DFT results

DFT-LDA run on NbVAu (Cmmm, no. 65) (remark: doubtful: it includes the strain energy of another functional's geometry) finished: energy of mixing from Nb2Au and V2Au in the Fmmm structure = 22.07 meV/atom